Computed values

DD-PBE0 on HSE06 geometries predicts that an Al monovacancy complexed with the H interstitial in theta-Al<sub>2</sub>O<sub>3</sub> (charge -1, spin 1/2, on the Al site with 4 O at a mean 1.77 Å, about Cs symmetry, nucleus: Al with 4 O at 1.75 to 1.80 Å, 3.13 Å from the atom with the most spin, mean of 2 alike) has a ²⁷Al nuclear quadrupole coupling constant (NQCC) of 5.81 MHz and a local spin population from Voronoi analysis of -0.001 electrons. PBEsol on HSE06 geometries gives Ga on Al's site next to Ti on Al's site in wurtzite AlN (P63mc) (charge 0, spin 1/2, about C1 symmetry, nucleus: Al with 4 N at 1.86 to 1.90 Å, 3.17 Å from the atom with the most spin) a ²⁷Al nuclear quadrupole coupling constant (NQCC) of 1.82 MHz and a local spin population from Voronoi analysis of 0.006 electrons.